First-principles data

amorphous Si$_3$N$_4$ with 4.3×10¹⁴ cm⁻² NH$_2$ and 4.3×10¹⁴ cm⁻² NH, reaction C5HF6O2* + H2 → Hhfac + H* at a full inhibitor layer of hexafluoroacetylacetone (enol) (bound by Hhfac + NH2* → C5HO2F6* + NH3; 1.7 per nm²), 1.16 nm² cell | HSE06-D3(BJ)//r²SCAN+rVV10 (remark: r2SCAN+rVV10 missed its lab check on layers' densities and losses; its edge-sharing tetrahedra may be unusually reactive; one patch of a glass that a learned potential made; the slab has a lower form) | activation barrier relative to the adsorbed state 2.06 eV | apparent barrier (transition state vs. separated reactants) 1.99 eV | reaction energy to the adsorbed products, relative to the separated reactants 0.44 eV | reaction energy including product desorption, relative to the separated reactants 1.07 eV | E$_{des}$ of the gaseous product 0.63 eV
clean (110) facet of W, reaction MoOCl4 → MoOCl3* + Cl* at a full inhibitor layer of acetic acid (bound by AcOH → C2H3O2* + ½ H2; 7.4 per nm²), less one molecule per cell,, 1.48 nm² cell | rev-vdW-DF2//r²SCAN+rVV10 (remark: not checked against measurements; the adsorbed precursor is ionized, so this holds only at about one per cell; the inhibitors move aside, over an unknown barrier; the top may be a constrained point on the way into the layer) | activation barrier relative to the adsorbed state 1.60 eV
amorphous SiO$_2$ with a methylated surface, used as a model of SiOCH, having 2.8 Si-CH$_3$ and 1.4 OH per square nanometer, reaction O-H* + Ru(acac)3 → O-Ru(acac)2* + Hacac (Ru(acac)3 = tris(acetylacetonato)ruthenium) at a full inhibitor layer of bis(dimethylamino)dimethylsilane (bound by SiMe2(NMe2)2 + H* → SiC4H12N* + C2H7N; 0.7 per nm²), 1.45 nm² cell | r²SCAN+rVV10 (remark: not checked against measurements; crowded by its periodic images; one patch of a glass that a learned potential made; the slab may have a lower form) | activation barrier relative to the adsorbed state 2.51 eV
a-Al$_2$O$_3$ slab with 7.2 surface OH per nm², reaction O-H* + Ru(EtCp)(NC4H4) → O-Ru(EtCp)* + pyrrole (Ru(EtCp)(NC4H4) = (ethylcyclopentadienyl)(pyrrolyl)ruthenium), 1.11 nm² cell | r²SCAN+rVV10 (remark: this method missed its lab check on barriers; a lower path may exist; one patch of a glass that a learned potential made; the slab has a lower form) | activation barrier relative to the adsorbed state 1.81 eV | apparent barrier (transition state vs. separated reactants) -0.16 eV
otherwise H-terminated Ge(001)-(2×1), reaction Si4H10(g) → Si2H5* + Si2H5* (dissociative adsorption) at the two atoms of one dimer (bare Ge and bare Ge), 2.56 nm² cell | HSE06-D3(BJ)//r²SCAN+rVV10 with a ωB97M-V cluster correction (remark: r2SCAN+rVV10 missed its lab check on barriers) | E$_a$ from the adsorbed state 0.30 eV | apparent activation energy (TS relative to the separated reactants) -0.53 eV | activation energy of the reverse reaction 2.08 eV | maximum uphill energy along the reaction pathway, from any state to any later one 0.30 eV
TiO$_2$ glass, reaction Ti-O + H2O → Ti-OH + H-O of one molecule with one Ti-O bond, at the bond with the lowest transition state found | rev-vdW-DF2 on r²SCAN+rVV10 geometries (remark: barely checked against measurements; a learned potential made the glass; probably about 0.2 eV too low, to judge by coupled cluster on molecules; the search is unsure in glasses with a metal; the attacked bond doesn't fully break) | ΔE‡ relative to the molecule's lowest minimum beside the bond 0.61 eV
pristine TiN(100) surface, reaction Hf(NEtMe)4 → Hf(NEtMe)3* + NEtMe* (dissociative adsorption), 1.16 nm² cell | RPBE//r²SCAN+rVV10 (remark: r2SCAN+rVV10 missed its lab check on barriers; crowded by its periodic images; its electronic state is in doubt) | E$_a$ from the adsorbed state 1.07 eV | maximum uphill energy along the reaction pathway, from any state to any later one 2.39 eV
otherwise H-terminated Si(001)-(2×1), reaction Si2H6(g) → SiH3* + SiH3* (dissociative adsorption; SiH3 goes to the Si atom and SiH3 to the Ga atom) at the two atoms of one dimer (bare Si and bare Ga), 2.36 nm² cell | r²SCAN+rVV10 (remark: this method missed its lab check on barriers) | E$_a$ from the adsorbed state 0.50 eV | apparent activation energy (TS relative to the separated reactants) 0.05 eV | activation energy of the reverse reaction 1.31 eV | maximum uphill energy along the reaction pathway, from any state to any later one 0.50 eV
Si(100)-(2×1), with one H on each dimer atom, etch step (*Si)2(*SiH)SiH + CF2(g) → (*Si)(*SiH)SiH-CF2-*Si (CF2 inserting into the Si-Si back bond), 1.18 nm² cell | RPBE//r²SCAN+rVV10 (remark: r2SCAN+rVV10 missed its lab check on barriers) | E$_a$ from the adsorbed state 0.46 eV | energy of the transition state relative to the isolated reactants 0.65 eV | activation energy of the reverse reaction 1.59 eV | effective activation energy E$_a$,eff (largest uphill climb from any state to a later one) 0.65 eV
unpassivated Ru(0001) surface, reaction AlMe2* → AlMe* + Me* (further dissociation; following AlMe3 → AlMe2* + Me*; the grafted Al is bonded to three Ru of the surface), 1.01 nm² cell | rev-vdW-DF2//r²SCAN+rVV10 (remark: not checked against measurements; a higher saddle may lie on the way; a ligand had already left the adsorbed group, unlike in the equation; the starting fragment isn't quite the equation's; the surface rearranged as it relaxed) | E$_{act}$ 0.90 eV
amorphous HfO$_2$ with an areal OH density of 6.7 groups/nm², reaction O-H* + SiMe3(NMe2) → O-SiMe3* + HNMe2 (first ligand exchange), 1.19 nm² cell | RPBE//r²SCAN+rVV10 (remark: r2SCAN+rVV10 missed its lab check on barriers; one patch of a glass that a learned potential made; the saddle covers only part of the step) | E$_a$ from the adsorbed state 1.36 eV | apparent activation energy (TS relative to the separated reactants) 1.63 eV | reverse barrier from the adsorbed products 1.56 eV | maximum uphill energy along the full pathway through desorption, from any state to any later one 1.63 eV
Pt(111) with 0.9 F per nm² on its terrace, etch step *PtF3 + *F → PtF4(g) (the Pt is an adatom, and takes F from the terrace), 1.07 nm² cell | rev-vdW-DF2//r²SCAN+rVV10 (remark: not checked against measurements; its electronic state is in doubt) | E$_{act}$ 0.62 eV | reverse barrier from the adsorbed products 0.68 eV